DFT results

compound	case	method	remark	electric quadrupole coupling constant C_Q of the O-17 nucleus [MHz]
a-InGaZnO4 (cooling rate 3 K/ps)	O atom (bonded to 2 In and 1 Ga; to 3 In and 1 Ga without the defect; 3.92 Å from the defect) at interstitial H (charge -1; as a hydroxyl; nearest metals Ga at 2.4 Å, Ga at 2.4 Å, Zn at 2.5 Å, In at 3.1 Å and In at 3.2 Å)	LAK on r2SCAN geometries	such values missed their lab check; a learned potential made the glass; metals trap two of the electrons, and in HSE06 such forms are almost never as stable as charge +1; includes a lasting rearrangement of the glass; the sign means little, as η is near 1	-4.09